First-principles data

Within RPBE//r2SCAN+rVV10, the etch step (*O)2ZrF2 + HF(g) → (*O)ZrF3···*OH (HF adding across the Zr-O back bond; once the site has reacted with 1 HF; Zr in place of the reacting Si atom; the site also has a dative bond to *OH) on α-cristobalite SiO$_{2}$(101) with 4.9 Q3 silanols per nm² (1.63 nm² cell) (remark: not checked against measurements) is found to have an adsorption energy before reaction (negative if bound) of -0.14 eV, a reaction energy (from the separated reactants to the product) of -0.33 eV and a reaction energy (from the separated reactants to the product, at the best site found) of -0.47 eV. Within r2SCAN-D4//ωB97X-D3(BJ), the gas-phase ion-pair formation e⁻ + AuCl(N2) → Au(N2)⁺ (rearranged) + Cl⁻ + e⁻ (remark: not checked against measurements) is found to have a thermochemical threshold energy at 0 K of 9.14 eV. Within transition-state theory on rev-vdW-DF2//r2SCAN+rVV10, the reaction PH2(tBu) → C4H10P* + H* (by P-H scission, with the H going to the surface's O; PH2(tBu) = (tert-butyl)phosphine) on a-Al$_{2}$O$_{3}$ (7.2 OH/nm²) (1.11 nm² cell, gas at 10 Pa) (remark: this method missed its lab check on sticking probabilities; a lower path may exist; one patch of a glass that a learned potential made; the product can fall back, so it assumes a further step that takes 1 s; the slab has a lower form) is found to have a log10 of the net rate per site in s⁻¹, ignoring competing reactions (150 °C) of -17.7, a log10 of the net rate per site in s⁻¹, ignoring competing reactions (250 °C) of -16.9, a log10 of the net rate per site in s⁻¹, ignoring competing reactions (350 °C) of -16.3 and a log10 of the net rate per site in s⁻¹, ignoring competing reactions (450 °C) of -15.9. Within ωB97M-V/SMD//B3LYP-D4, the fourth transition state in the aqueous cleavage of the Si-N bond of Si(OSiH3)2(NH2)-NHSiH3 (a cluster model of silicon oxynitride) by F⁻ (3 further explicit waters, etchant at 1 mol/L, associative path; at this point: H transfer) is found to have a Si-N Wiberg bond order (bond to the leaving group) of 0.52, an intrinsic atomic orbital charge on the central Si of 1.79 e and an intrinsic atomic orbital charge on the leaving N of -1.03 e. Within r²SCAN, a H$_{\mathrm{i}}$ center in orthorhombic NiSi (Pnma) (remark: not checked against measurements) is found to have a formation energy relative to that of H's most stable site (extreme Ni-rich limit, where a native defect costs no energy) of 0.77 eV, a formation energy relative to that of H's most stable site (extreme Si-rich limit, where a native defect costs no energy) of 0.23 eV and a formation energy relative to that of H's most stable site (chemical potentials midway between their two extremes) of 0.00 eV. Within PBE0-D3(BJ)//ωB97X-D3(BJ), the reaction AsHF(g) → AsF(g) + H(g) (remark: not checked against measurements) is found to have a bond dissociation energy at 0 K of 2.72 eV. the reaction SiClN(CH3)2* → N(CH3)2* + SiCl* on Si/Ti-terminated C54-TiSi2(131) (axes a < b < c) was studied in harmonic transition-state theory on RPBE//rev-vdW-DF2 (remark: only an estimate, as no saddle converged; a reactant or product has no intact minimum), where its log10 of the backward rate constant in s⁻¹ (300 °C, per site at unit coverages) equals 8.3. Sb-doped, O-deficient tetragonal ZrO$_{2}$ (P42/nmc) with Sb on 6.25% of cation sites and compensating vacancies on 1.56% of O sites (stress-free, one quasi-random Zr30Sb2O63 cell) was studied in HSE06 on r2SCAN+rVV10 geometries (remark: the same calculation in r2SCAN+rVV10 missed its lab check), where its energy relative to the polar Pca21 phase equals 4.9 meV per formula unit. Within B3LYP-D4/C-PCM, peracetic acid (PAA) oxidation of the Si–Si bond of the Si model cluster SiF$_{3}$–SiH$_{3}$ in aqueous solution (3 further explicit waters, etchant at 1 mol/L, multistep oxidation) (remark: this method missed its lab check) is found to have a Gibbs energy rise at 25 °C (between the two points that set ωB97M-V's barrier) of 30.3 kJ/mol. Within r²SCAN, an O atom (bonded to 1 Ga and 2 Zn at 1.78 to 1.91 Å) in amorphous ternary oxide containing gallium and zinc in a mole ratio of 1 to 1 (defect-free, quenched sample 1) (remark: such values missed their lab check; a learned potential made the glass; the sign means little, as η is near 1) is found to have a quadrupole coupling C_Q of ¹⁷O of -4.92 MHz and a field-gradient asymmetry η of 0.96. Within binary-encounter-Bethe (BEB) theory on Hartree-Fock orbitals with an ωB97M-V threshold, gaseous SnEtCl2 (name: dichloro(ethyl)tin) (remark: not checked against measurements) is found to have a total electron-impact ionization cross section at 70 eV of 15.4 Å², a total electron-impact ionization cross section at 100 eV of 14.6 Å², a total electron-impact ionization cross section at 200 eV of 11.2 Å², a total electron-impact ionization cross section at 500 eV of 6.39 Å² and a total electron-impact ionization cross section at 1000 eV of 3.82 Å². adsorbed HCO on Al/Co-terminated CoAl(110) was studied in optB88-vdW//rev-vdW-DF2 (remark: the same calculation in rev-vdW-DF2 missed its lab check), where its formation energy (against CH4(g), H2O(g) and H2(g)) equals 0.82 eV.